Computed values

ZrCu<sub>7</sub>Al<sub>5</sub> (Imm2) by r2SCAN meta-GGA → Fermi-level density of states 0.26 per eV per atom
Sc<sub>4</sub>PS<sub>2</sub> (Cmcm) by r2SCAN meta-GGA → absorptive part of the interband relative permittivity at 0.5 eV 69, absorptive part of the interband relative permittivity at 0.75 eV 40, absorptive part of the interband relative permittivity at 1 eV 29, absorptive part of the interband relative permittivity at 1.25 eV 20, absorptive part of the interband relative permittivity at 1.5 eV 14, absorptive part of the interband relative permittivity at 2 eV 11
Cs<sub>2</sub>K<sub>2</sub>Cd<sub>3</sub>O<sub>5</sub> (P-1) by r2SCAN meta-GGA → m<sub>e</sub>* (DOS) 0.36 m_e, effective density of states in the conduction band at 300 K 5.4e+18 cm^-3, energy separation to the next conduction band 1.93 eV, m<sub>h</sub>* 4.6 m_e, m<sub>dh</sub>* 6.3 m_e, effective density of states in the valence band at 300 K 4e+20 cm^-3
Mn<sub>2</sub>Pd<sub>4</sub>AlSn (R-3m) by r2SCAN meta-GGA → average QTAIM atomic volume of Mn 11.2 Å³, average QTAIM atomic volume of Pd 19.1 Å³, average QTAIM atomic volume of Al 7.4 Å³, average QTAIM atomic volume of Sn 17.3 Å³
NdCuGe<sub>2</sub> (Cmcm) by r2SCAN meta-GGA → intraband plasma frequency 3.50 eV, v<sub>F</sub>,rms 6.61 ×10⁵ m/s, ρ<sub>0</sub> × λ 29.1 ×10⁻¹⁶ Ω m², smallest intraband plasma frequency 2.71 eV, maximum Drude plasma frequency 3.99 eV, ρ × λ (best axis) 23.1 ×10⁻¹⁶ Ω m²
HfZrTiPd<sub>4</sub>As<sub>4</sub> (Pm) by r2SCAN meta-GGA → elastic tensor component C<sub>46</sub> 0.5 GPa
CrF<sub>4</sub> (C2/c) by r2SCAN+U+rVV10 → average QTAIM atomic volume of Cr 6.5 Å³, average QTAIM atomic volume of F 13.0 Å³
Y6NiI10 (P-1) by r2SCAN+rVV10 → average QTAIM atomic volume of Y 17.1 Å³, average QTAIM atomic volume of Ni 34.5 Å³, average QTAIM atomic volume of I 47.6 Å³
Au2InBi2 (P63/mmc) by r2SCAN+rVV10 → hyperbolic spectral bandwidth Δ(ħω) 0.00 eV, avg. Im ε<sub>inter</sub> for λ from 800 to 2500 nm 48
Rb3Mn2I8 (R-3m) by r2SCAN+U+rVV10 → atomic volume 43.9 Å³ per atom
La<sub>3</sub>Mg<sub>2</sub>Au<sub>2</sub>Si<sub>4</sub> (Immm) by r2SCAN meta-GGA → intraband plasma frequency 2.46 eV, v<sub>F</sub>,rms 3.70 ×10⁵ m/s, ρ<sub>0</sub> × λ 34.1 ×10⁻¹⁶ Ω m², smallest intraband plasma frequency 1.99 eV, maximum Drude plasma frequency 2.74 eV, ρ × λ (best axis) 26.0 ×10⁻¹⁶ Ω m²
Ba<sub>2</sub>SrCaSe<sub>4</sub> (P2/m) by r2SCAN+SOC → split-off energy Δ<sub>so</sub> 0.40 eV, spin-splitting energy ΔE (VB) 0.00 meV, coefficient α of the SOC-induced valence-band spin splitting 0.00 eV Å, conduction-band spin splitting 0.00 meV, SOC-induced spin-splitting parameter α (conduction band) 0.00 eV Å
Sr<sub>3</sub>ZnAl<sub>3</sub>Ge<sub>2</sub> (P-62m) by r2SCAN meta-GGA → real part of the relative permittivity at 633 nm -0.98, imaginary part of the dielectric function at 633 nm 24
BaTaN<sub>2</sub> (Cmce) by r2SCAN meta-GGA → m<sub>e</sub>* (DOS) 1.7 m_e, effective density of states in the conduction band at 300 K 5.3e+19 cm^-3, energy separation to the next conduction band 0.71 eV, m<sub>h</sub>* 0.59 m_e, m<sub>dh</sub>* 1.1 m_e, effective density of states in the valence band at 300 K 3e+19 cm^-3
Hf4SnC3 (P63/mmc) by r2SCAN meta-GGA (remark: metallic, and in good metals electrons carry most of the heat) → K/G 1.39, longitudinal speed of sound 5.46 km/s, v<sub>t</sub> 3.31 km/s, mean sound speed 3.66 km/s, T<sub>Debye</sub> 442 K, κ<sub>ph</sub>,min 1.1 W/(m K)
Cs<sub>2</sub>RbYBr<sub>6</sub> (P2<sub>1</sub>/c) by r2SCAN+rVV10 → absolute value of eQV_zz/h at the rubidium nucleus 4.32 MHz, highest nuclear quadrupole resonance frequency of rubidium 2.25 MHz, zz component of the Y electric-field-gradient tensor in its principal axis system 0.88 ×10²¹ V/m², Y quadrupolar asymmetry parameter η<sub>Q</sub> 0.45
Rb<sub>3</sub>Ca<sub>2</sub>Cl<sub>7</sub> (I4/mmm) by r2SCAN+rVV10 → zz component of the Ca electric-field-gradient tensor in its principal axis system -0.41 ×10²¹ V/m², Ca quadrupolar asymmetry parameter η<sub>Q</sub> 0.00, absolute value of eQV_zz/h at the calcium nucleus 0.401 MHz, highest nuclear quadrupole resonance frequency of calcium 0.086 MHz
ψ-Au<sub>3</sub>In<sub>2</sub> by r2SCAN meta-GGA → atomic volume 21.2 Å³ per atom
SiSe<sub>2</sub> (Cmc2<sub>1</sub>) by r2SCAN+rVV10 → energy above the ground-state hull 50 meV per atom, E<sub>coh</sub> 3.86 eV/atom, ρ 4.04 g cm⁻³ [measured: SiSe2 (phase not stated): cohesive energy 3.61 eV per atom (heats of formation), density 3.665 g/cm³]
Na<sub>2</sub>ZrBr<sub>6</sub> (P-31m) by r2SCAN+rVV10 → absolute value of eQV_zz/h at the zirconium nucleus 1.04 MHz, highest nuclear quadrupole resonance frequency of zirconium 0.311 MHz, zz component of the Br electric-field-gradient tensor in its principal axis system 12.5 ×10²¹ V/m², Br quadrupolar asymmetry parameter η<sub>Q</sub> 0.06, absolute value of eQV_zz/h at the bromine nucleus 93.2 MHz, highest nuclear quadrupole resonance frequency of bromine 46.6 MHz
Sc<sub>4</sub>Mg<sub>3</sub>In (I4/mmm) by r2SCAN meta-GGA → average QTAIM atomic volume of Sc 16.6 Å³, average QTAIM atomic volume of Mg 23.8 Å³, average QTAIM atomic volume of In 44.6 Å³
(C<sub>4</sub>H<sub>4</sub>N<sub>2</sub>)(C<sub>6</sub>H<sub>2</sub>O<sub>4</sub>Cl<sub>2</sub>) (P-1) by r2SCAN+rVV10 → calculated E<sub>g</sub> 1.51 eV
Mg<sub>12</sub>In<sub>3</sub>Sn (P4/mmm) by r2SCAN meta-GGA → CIE L* 91, redness (a*) 1, CIELAB b* 0.00, C* (CIELAB color) 1
SrHI<sub>2</sub> (C2/m) by r2SCAN+rVV10 → energy spacing of the two uppermost valence bands 0.22 eV